{"compound": "K3NiO2", "space_group": "P42/mnm", "system": "under biaxial strain of -1% in the (110) plane", "method": "r2SCAN", "total magnetic moment per atom [μ_B/atom]": 0.17}
{"compound": "NdIrAs", "space_group": "I41md", "method": "SevenNet-l3i5 (machine-learned potential)", "C44 [GPa]": 17.07, "Voigt-Reuss-Hill Poisson ratio ν_VRH": 0.419, "vL (polycrystal) [km/s]": 3.705, "isotropic aggregate VS [km/s]": 1.379, "Debye temperature ΘD from the average sound velocity [K]": 167.0}